Compound	System	Functional	Remark	¹³⁹La isotropic hyperfine coupling constant [MHz]	Anisotropic ¹³⁹La hyperfine coupling constant b (A∥ = a + 2b) [MHz]
hexagonal lanthana	Al substituting for La adjacent to Al substituting for La, charge +1, spin 1/2, about C1 symmetry, nucleus: La with 7 O at 2.35 to 2.88 Å, 2.75 Å from the atom with the most spin, mean of 2 alike	DD-PBE0 on HSE06 geometries	the isotropic part lacks core polarization	-14.5	-0.98